DFT results

In2SeS (space group P3m1) / r²SCAN+rVV10 / effective mass of conduction electrons within the a–b plane 0.21 m0 / electron mass parallel to the c-axis 0.24 m0
V3TiO8 (space group P1, #1) / r²SCAN+U / magnetic moment per atom 0.25 μB per atom
NpBa2Li2S5 (space group C2/m, #12) / r²SCAN shifted to the HSE06 gap / n (λ = 589 nm, E at 24° to a) 2.22 / refractive index along the b axis at 589 nm 2.33 / principal index of refraction at λ = 589 nm with vibration direction 52° from c 2.39
ZnMgBa6 (space group I4/mmm, #139) / DFT (r2SCAN) / intraband plasma frequency 1.59 eV / rms band velocity at the Fermi level 2.51 ×10⁵ m/s / bulk resistivity × electron mean free path 52.5 ×10⁻¹⁶ Ω m² / lowest Drude plasma frequency 1.33 eV / largest intraband plasma frequency 1.71 eV / ρ × λ (best axis) 44.6 ×10⁻¹⁶ Ω m²